Simulation summary

Ti2MnPtSb2 [R3m] / r²SCAN / saturation magnetization 0.10 T / spin polarization at the Fermi level -99 %